compound & space group & case & theory & remark & result \\
\hline
Co₃Mo₂Si₄ & Imm2 & (100) surface plane, t_film = 7.7 Å & optPBE-vdW & doubtful: it includes the strain energy of another functional's geometry & surface energy 2.10 J/m2 \\
MoSi2-type Ti2Pd & I4/mmm & Y substituting for Pd, 1 in 9 & hybrid DFT (HSE06) & doubtful: it includes the strain energy of another functional's geometry & ΔE_sub 3.84 eV \\
Cs2TlSb & Imm2 & Si substituting for Sb, 1 in 9 & DFT (PBEsol) & - & ΔE_sub 1.74 eV \\
Cl₃Cs₂CuI₃Mn & Fmm2 & - & SevenNet-0 (machine-learned potential) & - & cell volume per atom 34.8 Å3/atom \\
AlN₆Sc₄Y & Pmmm & - & DFT (r2SCAN) & - & lattice parameter along the a axis 3.176 angstrom; unit-cell parameter b 4.561 angstrom; lattice parameter c 9.569 angstrom \\
Mg₇Zn & P3m1 & neutral magnesium vacancy (site 3 of 3), 72-atom host supercell, Mg-rich regime & DFT (r2SCAN) & - & E_form 0.85 eV \\
Al₃Cu₂Pt₃ & P4mm & neutral aluminum vacancy (next to 4 Al, 4 Cu and 4 Pt), relative to the pure elements, supercell of 32 atoms & hybrid DFT (HSE06) & doubtful: it includes the strain energy of another functional's geometry & E_form 1.82 eV \\
NaCl-type PuSb & - & (001) surface plane, t_film = 9.2 Å & HSEsol & - & calculated VBM–CBM gap 0.00 eV \\